DFT results

Formula, Symmetry, System, Functional, Remark, Vertical photoionisation energy for electron release from charge state -4 [eV]
monoclinic HfO2, P21/c, "Ru on Hf's site, net spin 1 μB at charge -3 and 0 μB at charge -4, in a metastable form at charge -3", DFT (r2SCAN), one charge is never the lowest (negative U); such energies were too low in their lab check, 2.26